Calculated properties

## Y2RuPdC (P4/mmm)
r²SCAN results
shear modulus G: 52.1 GPa
Young's modulus of elasticity: 137 GPa
Poisson's ratio (μ): 0.32
calculated density: 7.05 g/cm3
K: 119 GPa
universal anisotropy index A^U: 3.0

## Ca12Ag6Sn (Im-3)
r²SCAN results
mean atomic volume: 30 Å³ per atom

## HgCdTe2 (Cm)
r2SCAN+rVV10 results
mean Hg Bader volume: 29.9 Å^3
mean Cd Bader volume: 24.7 Å^3
mean Te Bader volume: 42.0 Å^3

## CsNa2NpF6 (R3)
r2SCAN shifted to the HSE06 gap results
photon energy at which the direct absorption coefficient reaches 1 μm⁻¹: 3.52 eV
calculated absorption onset relative to the band gap: 0.24 eV
photon energy at which the direct absorption coefficient reaches 10 μm⁻¹: 5.30 eV
direct absorption coefficient at 589 nm: 0.00 per μm
photovoltaic efficiency limit of a 0.5 μm film from direct optical transitions: 0.9 %

## CsMn2P2 (I4/mmm)
r²SCAN results
bulk modulus K: 31 GPa

## iridium trioxide (R-3c)
r²SCAN results
abs. cross section per particle volume (small sphere in water, 400–700 nm): 29 μm²/μm³
abs. cross section per particle volume (small sphere in water, 700–1350 nm): 9.1 μm²/μm³

## Sr2MnHfO6 (I4/m)
r2SCAN+U results
net spin moment: 0.0 μB per atom

## Na8Mn4O11 (P1)
r2SCAN+U results
me* (21° from [1−10]): 5.5 m_0
me* at 9° from c: 9.0 m_0
me* (30° from [110]): 16 m_0